Computed values

DFT-PBEsol predicts that Nb on the Zr site in ordered Ba0.5Sr0.5ZrO3 (space group #121) (1/8 substitution) has a substitution energy of 2.62 eV. PBE+D3(BJ) gives As on the Se site (site 1 of 3) in ordered GaTe0.25Se0.75 (space group #156) (+2.4% biaxial strain in the (0001) plane, 1/12 doping) (remark: doubtful) a substitution energy of 1.09 eV. DFT-PBEsol gives Ge on the Al site in ordered Ga1.5Al0.5O3 (space group #146) (1/4 substitution) a substitution energy of 5.48 eV. AM05 predicts that P on the Sn site (site 2 of 2) in Ge2Sn (space group #156) (1/8 substitution) (remark: doubtful: it includes the strain energy of another functional's geometry) has a substitution energy of 0.47 eV. DFT-PBE gives Ru on the Mo site in Nb2MoCN2 (space group #187) (1/4 substitution) a substitution energy of 2.79 eV. DFT-PBE predicts that Sb on the Sn site in Y2Al3SnSi (space group #8) (1/4 substitution) (remark: doubtful: it includes the strain energy of another functional's geometry) has a substitution energy of -0.29 eV. DFT-PBE gives Li on the Mg site (site 2 of 2) in ordered Mg2Ge0.5Si0.5O4 (space group #156) (1/8 substitution) a substitution energy of 4.04 eV. MACE-MPA-0+D3(BJ) (machine-learned potential) predicts that P on the S site in BiSbSTe2 (space group #160) (1/7 substitution) has a substitution energy of 1.34 eV. DFT-PBE gives Ta substituting for Ti in HfZrTi2Si8 (space group Cm) (1 in 4) a substitution energy of 0.86 eV. DFT-PBE gives Cl on the C site in Zr2InC MAX phase (space group #194) (1/8 substitution) (remark: doubtful: it includes the strain energy of another functional's geometry) a substitution energy of 1.34 eV. DFT-PBEsol gives P on the Se site in ordered CdS0.5Se0.5 (space group #156) (1/9 substitution) a substitution energy of 2.05 eV. PW91 predicts that Ag on the Pd site in pyrite-type palladium diselenide (1/8 substitution) (remark: doubtful: it includes the strain energy of another functional's geometry) has a substitution energy of 0.53 eV. PBE+D3(BJ) predicts that Ge substituting for Al in In2AlGaSSe3 (space group P3m1) (1 in 4) has a substitution energy of 1.65 eV. PET-MAD-S 1.6 (machine-learned potential) gives Sb on the Ge site (3-fold site) in Ge2SiC3 (space group #8) (1/12 substitution) a substitution energy of 1.92 eV. PET-OMat-S (machine-learned potential) predicts that Hg on the Al site (next to 1 As and 3 Sb) in Al3Sb2As (space group #156) (1/12 substitution) has a substitution energy of 1.14 eV. DFT-PBEsol predicts that C on the N site (site 2 of 6) in In3GaAl2N6 (space group #1) (1/12 substitution) (remark: doubtful: it relaxed to a cell whose proportions differ from the given one's by over 8%) has a substitution energy of 3.73 eV.